Computed values

MnP, film, in (001) orientation,, ~9 Å thick, outermost P replaced by Sb by RPBE => E_vac − EF 4.65 eV
(10-10) delafossite CoO₂Pd surface in R-3m, d_slab = 6.6 Å by GGA-PBEsol (remark: doubtful: it includes the strain energy of another functional's geometry) => surface formation energy 2.02 J/m^2
(11-20) AgO₃Ta surface in R-3c, d_slab = 8.2 Å by r²SCAN (remark: doubtful: it includes the strain energy of another functional's geometry) => surface formation energy 1.21 J/m^2
orthorhombic GeS in Pnma by HSE06@PBE => theoretical energy band gap 1.71 eV; vs measured: band gap = 1.65 eV (orthorhombic, direct)
AgCuF4 in P21/c by PET-MAD-S 1.6 (machine-learned potential) => average volume per atom 13.0 Å^3/atom
(10-10) PbSi surface in P6₃mc, d_slab = 3.8 Å by GGA-PBE => mean NN distance 2.684 angstrom, geometric slab thickness excluding atomic radii 2.097 angstrom, shortest nearest-neighbor distance 2.684 angstrom
ordered Sb₂Se₀.₅Te₂.₅ in C2/m by HSE (remark: doubtful: the step to a band edge, which was taken from another method's bands, may not hold here) => theoretical energy band gap 0.00 eV
GaPb₃ in P6₃/mmc, neutral lead-on-gallium antisite defect, 24-atom simulation cell, Ga-rich chemical potentials by PET-OMat-S (machine-learned potential) => energy of formation -0.20 eV
CuAu-ordered Ga2PAs in P-4m2 by GFN1-xTB (tight binding) => average volume per atom 23.2 Å^3/atom
ordered Sn₀.₄Si₀.₆C in R3m by GGA-PBEsol => theoretical largest energy gap near the Fermi level 0.625 eV, theoretical energy gap between occupied and unoccupied states 0.625 eV
ordered SnS₁.₅Se₀.₅, neutral selenium-on-sulfur antisite defect (site 1 of 3) in a sheet, 36 atoms per supercell by r²SCAN => theoretical largest energy gap near the Fermi level 1.281 eV, theoretical energy gap between occupied and unoccupied states 1.281 eV
CSi₇ in P1, neutral carbon-on-silicon antisite defect (site 7 of 7), 32-atom supercell, -0.75% in-plane biaxial strain, (001)-oriented in the ordered crystal's frame by GGA-PBEsol => DOS near EF (about ±0.4 eV) 0.098 states/eV per atom
(010) MgO₆V₂ surface in C2/m, d_slab = 5.2 Å by r²SCAN => conduction band minimum below the vacuum level 5.09 eV
ordered Zr₀.₂₅Ti₀.₇₅Ga₀.₂₅Al₀.₇₅ in Pm by GGA-PBE => density 4.730 g/cm³, mean NN distance 2.817 angstrom, cell parameter a 5.754 angstrom, lattice parameter b 2.889 angstrom, lattice parameter c 8.140 angstrom, lattice parameter β (conventional cell) 90.03 degrees
Ba₂O₆RuSn in Fm-3m by HSE => maximum spin magnetic moment on a single atom 1.212 μ_B
CHfNTi in R3m, neutral hafnium monovacancy, 64 atoms per supercell by GGA-PBE => average outward displacement of the defect's nearest neighbors 0.074 angstrom, maximum displacement of a host atom from its unrelaxed position 0.100 angstrom
1T-SnSe2 in P-3m1, sheet, 5 layers by LDA (VWN) => theoretical Eg (direct) 0.698 eV; vs measured: bulk SnSe2 (CdI2 type (C6), P-3m1): smallest direct gap = 1.62 eV (direct transition, optical absorption)
InSbSeTe2 in R3m, neutral Sb vacancy, 35-atom cell by PBE+D3(BJ) => average outward displacement of the defect's nearest neighbors 0.002 angstrom, maximum displacement of a host atom from its unrelaxed position 0.138 angstrom
BaSrHf2O6 in Cmmm by MACE-MPA-0 (machine-learned potential) => average volume per atom 14.5 Å^3/atom
CoMnSb₄ in P2/m by MACE-MPA-0 (machine-learned potential) => lowest zone-centre optic mode frequency (negative when imaginary) 91.64 1/cm
ordered In₀.₂₅Ga₀.₇₅As₀.₇₅Sb₀.₂₅ in Cm by MACE-MPA-0 (machine-learned potential) => lowest zone-centre optic mode frequency (negative when imaginary) 47.36 1/cm
MgScGaO4 in R3m, neutral O vacancy (next to 1 Ga and 3 Sc), 28-atom cell by GGA-PBEsol => average outward displacement of the defect's nearest neighbors -0.123 angstrom, maximum displacement of a host atom from its unrelaxed position 0.886 angstrom
Bi₃SbTe₆ in Pm by r²SCAN (remark: doubtful: it includes the strain energy of another functional's geometry) => mixing energy relative to Bi₂Te₃ and Sb₂Te₃ in the R-3m structure 1.520 meV atom⁻¹
ordered W₀.₅Mo₀.₅O₃ in Amm2, two-dimensional (2D) nanosheet, 2 monolayers by rev-vdW-DF2 => cleaving energy 0.30 J/m^2